First-principles data

With r²SCAN, we obtain for CuAl2-type NiTa2 a ρ of 15.10 g/cc, an energy relative to competing phases of -58 meV per atom, a cohesive energy of 7.06 eV/atom and a D(E_F) of 0.84 per eV per atom. Calculations on Al4CuCa (Cmcm) with r²SCAN yield a ρ of 3.28 g/cc, an energy relative to competing phases of 24 meV per atom, a cohesive energy of 3.67 eV/atom and a D(E_F) of 0.24 per eV per atom. With r²SCAN+rVV10, we obtain for Y2CaGe4O12 (Cmme) a ρ of 4.61 g/cc, an energy relative to competing phases of 39 meV per atom and a cohesive energy of 5.88 eV/atom. With r²SCAN, we obtain for Pt2PdSr2 (Immm) a ρ of 9.63 g/cc, an energy relative to competing phases of 12 meV per atom and a D(E_F) of 0.39 per eV per atom. With r²SCAN+rVV10, we obtain for Ga4AsP3 (Amm2) a ρ of 4.49 g/cc, an energy relative to competing phases of 7 meV per atom and a cohesive energy of 3.72 eV/atom. Calculations on NiZnSi2O6 (C2/c) with r²SCAN+U yield a ρ of 4.26 g/cc and an energy relative to competing phases of 11 meV per atom. Calculations on Sn7La3 (Cmmm) with r²SCAN yield a ρ of 7.18 g/cc, an energy relative to competing phases of 1 meV per atom, a cohesive energy of 4.13 eV/atom and a D(E_F) of 0.45 per eV per atom. With rev-vdW-DF2, we obtain for TeSe4 (Cc) a ρ of 4.76 g/cc and an energy relative to competing phases of 144 meV per atom. Calculations on Sc2MgSe4 spinel with r²SCAN yield a ρ of 4.10 g/cc, an energy relative to competing phases of -6 meV per atom and a cohesive energy of 4.67 eV/atom. With r²SCAN+rVV10, we obtain for AlCdSbS (Cc) a ρ of 4.60 g/cc, an energy relative to competing phases of 66 meV per atom and a cohesive energy of 3.25 eV/atom. Calculations on RhSbS (P213) with r²SCAN yield a ρ of 7.62 g/cc, an energy relative to competing phases of -129 meV per atom and a cohesive energy of 4.30 eV/atom. Experimentally, it has a density of 7.79 g/cm³ (pyrite type, 298 K, ordered, X-ray density). With r²SCAN, we obtain for ZrCuRbS3 (Cmcm) (non-spin-polarized) a ρ of 4.09 g/cc and a cohesive energy of 4.68 eV/atom. Calculations on Zn2Hg5Dy4 (P2/m) with r²SCAN+rVV10 yield a ρ of 11.62 g/cc, an energy relative to competing phases of 73 meV per atom and a D(E_F) of 0.59 per eV per atom. Calculations on zircon-type CrErO4 with r²SCAN+U yield a ρ of 6.12 g/cc and an energy relative to competing phases of -11 meV per atom. Calculations on Al2Cu2Te3Se (C2) with r²SCAN yield a ρ of 5.16 g/cc, an energy relative to competing phases of 14 meV per atom and a cohesive energy of 3.53 eV/atom. With r²SCAN, we obtain for ZrCuCsS3 (Cmcm) a ρ of 4.40 g/cc, an energy relative to competing phases of -100 meV per atom and a cohesive energy of 4.68 eV/atom. With r²SCAN+rVV10, we obtain for TiN4O12 (P21/c) a ρ of 2.37 g/cc, an energy relative to competing phases of -38 meV per atom and a cohesive energy of 4.24 eV/atom. In the lab, it shows a density of 2.16 g/cm³. With r²SCAN+rVV10, we obtain for Co3Y2 (Cmce) a ρ of 6.60 g/cc, an energy relative to competing phases of 10 meV per atom, a cohesive energy of 4.84 eV/atom and a D(E_F) of 0.68 per eV per atom. With r²SCAN, we obtain for δ′-Ti2N a ρ of 4.83 g/cc, an energy relative to competing phases of 15 meV per atom, a cohesive energy of 6.15 eV/atom and a D(E_F) of 0.40 per eV per atom. In the lab, Ti2N (P42/mnm) shows a density of 4.913 g/cm³ (X-ray density). With r²SCAN+U, we obtain for V4BaO9 (P2/c) a ρ of 4.79 g/cc and an energy relative to competing phases of 7 meV per atom. With r²SCAN, we obtain for Pd3SrAs2 (C2/m) a ρ of 8.18 g/cc, an energy relative to competing phases of -16 meV per atom, a cohesive energy of 4.09 eV/atom and a D(E_F) of 0.44 per eV per atom. Calculations on PdPtSi2 (P21/m) with r²SCAN yield a ρ of 9.94 g/cc, an energy relative to competing phases of -8 meV per atom, a cohesive energy of 5.39 eV/atom and a D(E_F) of 0.24 per eV per atom. Calculations on Al2GaNa4Ge3O12Br (Cc) with r²SCAN yield a ρ of 3.09 g/cc, an energy relative to competing phases of -4 meV per atom and a cohesive energy of 4.93 eV/atom. Calculations on Zn3K2GeP4 (Cm) with r²SCAN+rVV10 yield a ρ of 3.63 g/cc, a cohesive energy of 2.94 eV/atom and a D(E_F) of 0.046 per eV per atom.